Computed values

crystal & space group & case & theory & result \\
\hline
cubic antiperovskite Ca$_{3}$NSb & - & keeping the Ca$_{3}$NBi lattice & DFT-PBEsol & nearest-neighbor distance averaged over all atoms 2.626 angstrom; average Sb-site bond length (12 nearest neighbors) 3.429 angstrom \\
ordered Ge$_{0.9}$Si$_{0.1}$ & I$\bar{4}$m2, No. 119 & +0.75% shear deformation between [100] and [001] & DFT-PBEsol & nearest-neighbor distance averaged over all atoms 2.437 angstrom; smallest first-neighbour distance of germanium 2.412 angstrom; maximum distance from Ge to its first-shell neighbors 2.459 angstrom \\
Ge$_{2}$SiN$_{4}$ & P2$_{1}$/m, No. 11 & under uniaxial strain of +3% in the [001] direction, other dimensions fixed & DFT-PBE & nearest-neighbor distance averaged over all atoms 1.804 angstrom; smallest first-neighbour distance of germanium 1.851 angstrom; maximum distance from Ge to its first-shell neighbors 1.898 angstrom \\
Si$_{2}$CGe & I$\bar{4}$2d, No. 122 & biaxially strained by +1.5% in the (100) plane, cell otherwise fixed & DFT-PBEsol & nearest-neighbor distance averaged over all atoms 2.068 angstrom; smallest first-neighbour distance of germanium 2.384 angstrom; maximum distance from Ge to its first-shell neighbors 2.387 angstrom \\